First-principles data

crystal	space group	method	remark	result
dimerized H2N–Si(CH2)–Si–H surface strained by +1.5%	-	r2SCAN ΔSCF with a full core hole	-	N 1s XPS peak shift 0.07 eV; Si 2p binding energy shift of the left atom 0.76 eV; Si 2p CLS (right atom) 0.34 eV
tetragonal BaRh2Pb2(103) surface	I4/mmm	DFT-PBE	-	workfunction 3.64 eV
c-BN(331) surface	-	r2SCAN+rVV10	may be polar	surface energy γ 4.35 J m-2
NV⁻ defect in diamond strained by (+0.2, +2, 0)%	-	VASP (PBE)	-	axial zero-field splitting (ZFS) constant D 2791 MHz; carbon-13 dipolar hyperfine constant b at the C1 site 26.3 MHz